Calculated properties

Zn4Ag8Ca in I4/mmm
functional: DFT (r2SCAN)
TCR at 300 K: 0.35 % per K
volume resistivity at 77 K: 1.6 μΩ-cm
ρ_wire (8 nm, 300 K, best of three axes): 17 μΩ-cm
current-weighted electron mean free path at 300 K: 14 nm
Drude lifetime τD at T = 300 K: 13 fs
electronic heat conductivity λe at 300 K by the Wiedemann–Franz–Lorenz law: 88 W m-1 K-1

Ir2RhMg in Imm2
functional: DFT (r2SCAN)
TCR at 300 K: 0.36 % per K
volume resistivity at 77 K: 1.7 μΩ-cm
ρ_wire (8 nm, 300 K, best of three axes): 11 μΩ-cm
current-weighted electron mean free path at 300 K: 9.9 nm
Drude lifetime τD at T = 300 K: 14 fs
electronic heat conductivity λe at 300 K by the Wiedemann–Franz–Lorenz law: 66 W m-1 K-1

SnRhPt2 in P4/mmm
functional: DFT (r2SCAN)
TCR at 300 K: 0.35 % per K
volume resistivity at 77 K: 8.7 μΩ-cm
ρ_wire (8 nm, 300 K, best of three axes): 50 μΩ-cm
current-weighted electron mean free path at 300 K: 3.6 nm
Drude lifetime τD at T = 300 K: 9.7 fs
electronic heat conductivity λe at 300 K by the Wiedemann–Franz–Lorenz law: 16 W m-1 K-1

B33 NiHf in Cmcm
functional: DFT (r2SCAN)
TCR at 300 K: 0.35 % per K
volume resistivity at 77 K: 4.9 μΩ-cm
ρ_wire (8 nm, 300 K, best of three axes): 31 μΩ-cm
current-weighted electron mean free path at 300 K: 6.5 nm
Drude lifetime τD at T = 300 K: 12 fs
electronic heat conductivity λe at 300 K by the Wiedemann–Franz–Lorenz law: 28 W m-1 K-1

Cu2LaGe2 in I4/mmm
functional: DFT (r2SCAN)
TCR at 300 K: 0.35 % per K
volume resistivity at 77 K: 2.7 μΩ-cm
ρ_wire (8 nm, 300 K, best of three axes): 26 μΩ-cm
current-weighted electron mean free path at 300 K: 11 nm
Drude lifetime τD at T = 300 K: 13 fs
electronic heat conductivity λe at 300 K by the Wiedemann–Franz–Lorenz law: 49 W m-1 K-1

Pt3Ca2Si in R-3m
functional: PBEsol with spin–orbit coupling
TCR at 300 K: 0.36 % per K
volume resistivity at 77 K: 4.3 μΩ-cm
ρ_wire (8 nm, 300 K, best of three axes): 25 μΩ-cm
current-weighted electron mean free path at 300 K: 6.4 nm
Drude lifetime τD at T = 300 K: 9.8 fs
electronic heat conductivity λe at 300 K by the Wiedemann–Franz–Lorenz law: 27 W m-1 K-1

Ag2Sr3 in R-3
functional: DFT (r2SCAN)
TCR at 300 K: 0.34 % per K
volume resistivity at 77 K: 9.5 μΩ-cm
ρ_wire (8 nm, 300 K, best of three axes): 54 μΩ-cm
current-weighted electron mean free path at 300 K: 7.8 nm
Drude lifetime τD at T = 300 K: 19 fs
electronic heat conductivity λe at 300 K by the Wiedemann–Franz–Lorenz law: 18 W m-1 K-1

fluorite PaO2
functional: PBEsol with spin–orbit coupling
TCR at 300 K: 0.45 % per K
volume resistivity at 77 K: 3.2 μΩ-cm
ρ_wire (8 nm, 300 K, best of three axes): 72 μΩ-cm
current-weighted electron mean free path at 300 K: 3.4 nm
Drude lifetime τD at T = 300 K: 13 fs
electronic heat conductivity λe at 300 K by the Wiedemann–Franz–Lorenz law: 15 W m-1 K-1